crystal	system	theory	remark	result
bare (1̄11) surface of monoclinic HfO₂	C atom (in C3H5O2; bonded to 3 H and C) of reacted EtCOOH (split into C3H5O2 (on Hf) and H (on O)), 0.76 nm⁻² coverage	HSE06 ΔSCF on r²SCAN+rVV10 geometries	not checked against measurements; other products may be lower	C 1s chemical shift relative to C bonded to 3 H and C in gas-phase EtCOOH -0.75 eV
low-cristobalite SiO₂ (101) facet carrying trimethylsilyloxy groups at 2.4/nm² and OH at 2.4/nm²	C atom (in a molecule with no bond to the surface; bonded to 2 H and 2 C; one of 2 alike) of intact adsorbed BuPO3H2, 0.61 nm⁻² coverage	HSE06 ΔSCF on r²SCAN+rVV10 geometries	not checked against measurements; one of several forms of this termination	core-level C 1s binding-energy shift (relative to C bonded to 2 H and 2 C in gaseous BuPO3H2, a mean over 2 such atoms) -0.64 eV
amorphous Al₂O₃ bearing 7.2 OH groups per square nanometer	C atom (bonded to 3 H and N; one of 8 alike) of intact adsorbed Zr(NMe2)4, 0.45 nm⁻² coverage	PBEsol ΔSCF on r²SCAN+rVV10 geometries	not checked against measurements; one small patch, and a learned potential made the glass; the surface is metastable, as it has a lower form; at best metastable, as a reacted form is lower	ΔE_B(C 1s) referenced to the mean of 8 C atoms bonded to 3 H and N in gas-phase TDMAZ -0.45 eV